DFT results

With r2SCAN, we obtain for cesium hafnium iodide [#225] (+3% biaxial strain in the (110) plane, other dimensions held) a total energy per atom referenced to zero strain of 5.377 meV per atom and a mean biaxial stress (tension positive) of 0.561 GPa.